{"formula": "amorphous InGaZnO4", "case": "Zn atom (bonded to 5 O; to 4 O without the defect; 2.61 Å from the defect) at an O vacancy holding two H (charge +2; as one H on metal and a hydroxyl; the missing O was bonded to 2 In, 1 Ga and 1 Zn; nearest metals Ga at 2.0 Å, In at 2.2 Å, Zn at 2.5 Å, In at 2.5 Å and Zn at 3.2 Å)", "xc": "HSE06 on r²SCAN geometries", "remark": "such values missed their lab check; a learned potential made the glass; the sign means little, as η is near 1", "⁶⁷Zn NQCC (C_Q) [MHz]": 14.0}
{"formula": "freestanding (011)-oriented HfO₂ thin film 8 cation layers thick, cut from the ferroelectric orthorhombic Pca2_1 phase", "case": "polar axis along c, 1 H₂O adsorbed on each surface and 1 H⁺ transferred from the positive to the negative surface per 37 Å² cell", "xc": "PBEsol on r²SCAN+rVV10 geometries", "remark": "not checked against measurements", "surface formation energy (mean of both faces, relative to the crystal and free H2O at 0 K) [J/m2]": 0.8, "E − E_ref (ref.: bulk monoclinic P21/c with isolated H₂O at 0 K) [meV per cation]": 291.7, "energy of the parent bulk crystal relative to the bulk monoclinic (P21/c) phase [meV per cation]": 60.0}
{"formula": "Ge", "sg": "Fd3̄m", "case": "CTB on (111), in-plane biaxial strain of −2% (negative = compressive)", "xc": "HSE06 on r²SCAN geometries", "remark": "not checked against measurements", "planar fault energy [mJ/m²]": 22.4}
{"formula": "bare (110) face of tungsten", "case": "H2O adsorbed on a full inhibitor layer of chlorotrimethylsilane (bound by SiMe3Cl → SiC3H9* + Cl*; 2.0 per nm²), A = 1.48 nm² per cell", "xc": "r²SCAN+rVV10", "remark": "this method missed its lab check on layers' densities and losses; includes a rearrangement of the surface", "ΔE_ads for the molecularly adsorbed state (negative = stable) [eV]": -0.60}
{"formula": "interstitial H at the interfaces of SiO₂ with both polar surfaces of 4H-SiC", "case": "1.1 Å into the amorphous SiO2 from interface 2, the C face, (000-1), of 4H-SiC against SiO2, bonded to 1 O at charge +1, bonded to 1 O at charge -1, Fermi level at the VBM of 4H-SiC, against H2 molecules", "xc": "HSE06", "remark": "one site in one model; probably a metastable form; the H stays a proton, with its electrons on the stack's own atoms; its depth differs with its charge; not checked against measurements", "formation energy of the defect with charge q = -1 [eV]": 0.73}
{"formula": "cleavage of the CCl₃–Br bond in gas-phase CCl₃Br", "xc": "CCSD(T)//ωB97X-D3(BJ)", "remark": "not checked against measurements", "bond cleavage energy at 0 K [eV]": 2.26}
{"formula": "SiI* + H* → HI* + Si* on NbSi₂ (101̄2), Si-terminated surface", "xc": "harmonic transition-state theory on r²SCAN+rVV10//rev-vdW-DF2", "remark": "the same calculation in rev-vdW-DF2 missed its lab check on barriers; a pose with a barely broken bond is lower; the saddle is mainly another motion than the bond's breaking", "log10 of the forward rate coefficient in s⁻¹ per surface site at 200 °C, for unit coverages of the reactants": -9.6, "log10 of the forward rate coefficient in s⁻¹ per surface site at 300 °C, for unit coverages of the reactants": -5.4, "log10 of the forward rate coefficient in s⁻¹ per surface site at 400 °C, for unit coverages of the reactants": -2.5}
{"formula": "an extra Ni atom in hydrogenated amorphous silicon nitride (SiN:H) with 20% H", "case": "charge -1, Fermi level at mid-gap, mean over cells' lowest sites", "xc": "PBEsol on r²SCAN geometries", "remark": "not checked against measurements; the glass is a bond-switching model; the guest binds to a flaw of the glass in some cells", "formation energy in the Ni-rich limit (bulk Ni reference) [eV]": 1.90, "dissolution energy with respect to a free Ni atom [eV]": -3.56}
{"formula": "Ir–Ir pair (neutral atoms, isolated)", "case": "CM-frame energies, classical scattering off the repulsive wall of the lowest electronic state found", "xc": "scalar-relativistic r²SCAN", "remark": "not checked against measurements", "transport cross-section σ_tr at E = 100 eV [Å²]": 5.24, "transport cross-section σ_tr at E = 300 eV [Å²]": 3.64, "transport cross-section σ_tr at E = 1000 eV [Å²]": 2.23, "transport cross-section σ_tr at E = 3000 eV [Å²]": 1.32}
{"formula": "SiO₂(101) (α-cristobalite, 4.9 single silanols/nm²)", "case": "band of the antisymmetric C-H stretch of CH3 bonded to In (4 modes per cell) at the reacting site after the step O-H* + InMe3 → O-InMe2* + CH4, in-plane cell area of 1.6 nm²", "xc": "r²SCAN+rVV10", "remark": "such values missed their lab check in r2SCAN+rVV10; the product may have lower forms", "position of the band's lowest-lying mode in the harmonic approximation [cm⁻¹]": 3124, "harmonic wave number of the uppermost mode in the band [cm⁻¹]": 3143}
{"formula": "Y/Ta co-substituted Hf₀.₅Zr₀.₅O₂ (monoclinic, P21/c) with cation fractions of 6.25% and 6.25%, respectively", "case": "on a (001) polar-phase template at 0% epitaxial strain, in its own energetically favored orientation, one Hf₁₄Zr₁₄Y₂Ta₂O₆₄ quasirandom configuration", "xc": "r²SCAN", "remark": "not checked against measurements", "average clamped static dielectric constant": 19.4, "out-of-plane static permittivity at fixed strain, long axis along the film normal and twofold axis in plane": 16.1, "tr(ε_∞)/3": 4.74, "minimum principal value of the static relative permittivity tensor at fixed strain": 15.8, "intermediate principal value of the clamped static dielectric tensor": 21.1, "maximum principal value of the clamped static dielectric tensor (constant strain)": 21.5}
{"formula": "GaMe3 adsorbed on bare β-Mo2N(001)", "case": "undissociated, 0.69 molecules/nm²", "xc": "r²SCAN+rVV10", "remark": "the surface is metastable, as it has a lower form", "deformation energy of the surface [eV]": 0.28, "distortion energy of the adsorbate, E_dist,ads [eV]": 1.21, "interaction energy of the deformed adsorbate and surface [eV]": -3.90, "E_ads,nl (nonlocal dispersion part of the adsorption energy) [eV]": -0.63}
{"formula": "Si₃₆N₂₂C₂₈H₅₄ model of a-SiCN:H at 39 at% H", "case": "reaction Si-H + HCl → Si-Cl + H2 of one molecule with one Si-H bond, attack at Si with 1 H, 1 N and 2 C nearest neighbors, breaking a typical 1.5 Å bond to H, itself attached to 1 Si", "xc": "PBE0-D3(BJ) on r²SCAN+rVV10 geometries", "remark": "the glass is a bond-switching model", "calculated gamma-point energy gap of the simulation cell before exposure to the molecule [eV]": 5.49, "calculated band gap E_g of the simulation cell (Γ point, pre-reactive complex) [eV]": 5.56, "calculated supercell bandgap at the Γ point in the transition state [eV]": 5.23, "calculated band gap E_g of the simulation cell (Γ point, product) [eV]": 5.53}
{"formula": "CH₂NH₂* → CH₂* + NH₂* on Co(0001)", "xc": "optB88-vdW//rev-vdW-DF2", "remark": "not checked against measurements", "ΔE of reaction with adsorbates at infinite separation [eV]": -0.16}
{"formula": "diamond cubic Si", "sg": "Fd3̄m", "case": "S-vacancy complex (VSi–SSi), charge -1, spin 1/2, about Cs symmetry, nucleus: Si with 3 Si at 2.36 to 2.43 Å, with the most spin, mean of 2 alike", "xc": "DD-PBE0 on HSE06 geometries", "remark": "sensitive to the k-mesh", "spin-up minus spin-down electron count in the atom's Voronoi cell [electrons]": 0.220}
{"formula": "In₂O₃ (Ia-3) doped with tin to 4.8×10²⁰ cm⁻³ (1.56% of the indium sites)", "case": "dopants: neutral and periodic, site neighbors: 6 O, lattice: undoped r2SCAN, site symmetry: -3, SOC: off", "xc": "LAK on r²SCAN geometries", "remark": "the same calculation in HSE06 missed its lab check; another form is close in energy, and other methods may prefer it", "Fermi level with the valence band maximum set to zero [eV]": 2.701, "energy upshift ΔE of the fundamental absorption edge [eV]": 0.792, "optical effective mass of electrons m*_opt [m_0]": 0.335, "unscreened free-carrier plasma energy [eV]": 1.40}
{"formula": "amorphous 1:3:6 indium-gallium-zinc oxide", "case": "O atom (neighbours Zn at 1.90 Å (which has 3 O), Ga at 1.92 Å (4 O), Zn at 2.02 Å (4 O); 2.32 Å from the defect) at an O vacancy (charge +1; the missing O was bonded to 1 Ga and 3 Zn; nearest metals Ga at 1.6 Å, Zn at 2.0 Å, Zn at 2.0 Å, Zn at 2.6 Å and Zn at 3.5 Å)", "xc": "LAK on r²SCAN geometries", "remark": "a learned potential made the glass; this form is never the stable one in HSE06", "spin-up minus spin-down s-electron count in the atomic PAW sphere [electrons]": 0.006, "atomic p spin population (PAW sphere) [electrons]": 0.057}
{"formula": "GaSb-I", "case": "substitutional Te on the Sb site (TeSb), +1 charge state, excluding phonon scattering by free carriers", "xc": "PBEsol (partly with r²SCAN force constants) + T-matrix and Boltzmann transport", "remark": "the same calculation in r2SCAN missed its lab check on dopants that give free carriers; the defect's scattering is probably a little low; the host's gap nearly or wholly closes in this functional", "threshold defect concentration (10% decrease in lattice thermal conductivity κ_lat, 300 K) [cm⁻³]": 8.3e+19}
{"formula": "β-ZrF4(100)", "case": "reaction Zr* + 4 F* + Hacac(g) → Zr vacancy + ZrF3(acac)(g) + HF(g) at a top Zr atom (originally bonded to 6 F), 1.54 nm² cell", "xc": "RPBE//r²SCAN+rVV10", "remark": "r2SCAN+rVV10 missed its lab check on which materials etch", "net reaction energy per atom removed [eV]": 0.75}
{"formula": "gaseous PbH2", "case": "name: lead dihydride", "xc": "ωB97X-D3(BJ)", "zero-point energy [eV]": 0.254}
{"formula": "Ag(111) (clean surface)", "case": "ordered monolayer of the thiol C12H10S (R-SH → RS* + ½ H2, R = biphenyl-4-yl), 3.97 molecules per square nanometre, with 2 in the computational cell", "xc": "optB88-vdW on rev-vdW-DF2 geometries", "remark": "this kind of calculation missed its lab check; without the metal adatoms that real thiolates bind; such changes were mostly too negative; noisy by about 0.05 eV", "ΔΦ [eV]": -0.58}
{"formula": "amorphous InZnO_x (In/Zn = 1/5)", "case": "O atom (bonded to 1 In and 3 Zn; 3.11 Å from the defect) at an O vacancy holding one H (charge +1; as H on metal; the missing O was bonded to 1 In and 3 Zn; nearest metals Zn at 1.9 Å, Zn at 2.0 Å, In at 2.4 Å, Zn at 2.8 Å and Zn at 3.1 Å)", "xc": "r²SCAN", "remark": "such values missed their lab check; a learned potential made the glass; the sign means little, as η is near 1", "¹⁷O quadrupolar coupling constant C_Q [MHz]": -3.60, "EFG tensor asymmetry": 0.95}
{"formula": "bulk CuO crystal", "sg": "P21/c", "case": "etch reaction CuO(s) + 2 Hacac(g) → Cu(acac)2(g) + H2O(g)", "xc": "r²SCAN+rVV10", "remark": "r2SCAN+rVV10 distorts this crystal's cell", "net reaction energy per atom removed [eV]": 0.19}
{"formula": "a 6-atom Bi cluster on bare α-Al2O3(0001)", "case": "lowest form found, unreacted with the surface", "xc": "r²SCAN+rVV10", "remark": "this method missed its lab check", "energy gain per atom on clustering of isolated adatoms (positive if clustering is favorable) [eV]": 1.36, "E_detach (one atom to an isolated adatom) [eV]": 1.65, "cluster binding energy per atom with respect to atoms in vacuum (> 0 if bound) [eV]": 2.26, "energy to split into supported clusters of 4 and 2 atoms [eV]": 0.80, "energy to split into supported clusters of 3 and 3 atoms [eV]": 0.90}
{"formula": "Mo(110) (clean surface)", "case": "ordered monolayer of the sulfonic acid C18H38O3S (R-SO3H → RSO3* + ½ H2, R = octadecyl), 4.77 molecules per square nanometre, with 1 in the computational cell", "xc": "optB88-vdW on rev-vdW-DF2 geometries", "remark": "not checked against measurements; noisy by about 0.05 eV", "work function of the surface without the monolayer [eV]": 4.85}
{"formula": "zircon-type HfSiO₄", "case": "oxygen–hafnium divacancy (VO–VHf), charge -3, spin 1/2, about Cs symmetry, nucleus: Si with 3 O at 1.63 Å, with the most spin", "xc": "r²SCAN on HSE06 geometries", "spin-up minus spin-down electron count in the atom's Voronoi cell [electrons]": 0.616}
{"formula": "cubic BAs", "case": "H at an interstitial site (Hᵢ), neutral charge state with 1 unpaired electron", "xc": "HSE06 (partly with r²SCAN force constants) + T-matrix and Boltzmann transport", "remark": "the same calculation in r2SCAN missed its lab check; leaves out scattering by the defect's spin or reorientation; from a small supercell, whose images affect the defect strongly; rough, as an atom is too loosely held to be harmonic", "κ_lat(300 K) at a defect concentration of 1×10¹⁷ cm⁻³ [W/mK]": 1600, "κ_L at room temperature with 1 × 10¹⁸ defects/cm³ [W/mK]": 1400, "phonon contribution to the thermal conductivity at room temperature with 1 × 10¹⁹ defects per cm³ [W/mK]": 709, "phononic thermal conductivity at room temperature with 1 × 10²⁰ defects per cubic centimeter [W/mK]": 201, "lattice thermal conductivity κ_L (300 K, 1e21 defects/cm³) [W/mK]": 66.6}
{"formula": "gas-phase dissociative ionization e⁻ + CuCp(C2H4) → CuCp + C2H4⁺ + 2 e⁻", "xc": "B2GP-PLYP-D3(BJ)//ωB97X-D3(BJ)", "remark": "not checked against measurements", "thermodynamic energy threshold E_thr at 0 K [eV]": 12.17}
{"formula": "gas-phase ion-pair formation e⁻ + GeMe3(CH2Ph) → GeMe2(CH2Ph)⁺ + CH3⁻ + e⁻", "xc": "PBE0-D3(BJ)//ωB97X-D3(BJ)", "remark": "not checked against measurements", "thermodynamic energy threshold E_thr at 0 K [eV]": 9.35}
{"formula": "bare (0001) face of ruthenium", "case": "reaction [C5H14NSi]* + HfI4 → I* + [C5H14NSi]HfI3* at a full inhibitor layer of (dimethylamino)trimethylsilane (bound by SiMe3(NMe2) → SiC5H14N* + ½ H2; 1.9 per nm²), A = 1.57 nm² per cell", "xc": "r²SCAN+rVV10", "remark": "not checked against measurements", "final-state energy with products adsorbed, relative to reactants at infinite separation [eV]": -0.88}
{"formula": "tetragonal (P42/nmc) Hf0.5Zr0.5O2 with Eu on 6.25% of the cation sites and compensating vacancies on 1.56% of the O sites", "case": "stress-free, one quasi-random Hf15Zr15Eu2O63 cell", "xc": "HSE06", "remark": "not checked against measurements; the tetragonal cell is distorted, and is tetragonal only on average; 4f levels left out", "calculated band gap (counting any defect levels) [eV]": 5.8}
{"formula": "the reaction CH2CHCCH* → CH2CHCC* + H* on Al/Ir-terminated IrAl(110)", "xc": "rev-vdW-DF2", "C-H bond length in the transition state (breaking bond) [angstrom]": 1.44, "magnitude of the imaginary frequency at the transition state in the rigid-slab approximation [cm⁻¹]": 778, "net adsorbate charge at the transition state from Bader analysis [e]": -0.72, "E_ZPE(TS) − E_ZPE(IS) [eV]": -0.16}